Simulation summary

Si on Hf's site near the interface of monoclinic HfO2(001) on amorphous SiO2, 0.4 Å into the monoclinic HfO2 layer from interface 2, 7-fold coordinated by O by HSE (remark: one site in one model; a metastable level; includes a wider rearrangement of the stack; this method missed its lab check; includes rebonding) -> E_opt(-1→0) above the valence-band top of monoclinic HfO2 4.13 eV, relaxation energy after the vertical transition from charge -1 to 0 1.34 eV, offset ΔQ of the potential energy minima in the configuration coordinate diagram, 0/-1 10.1 amu^½ Å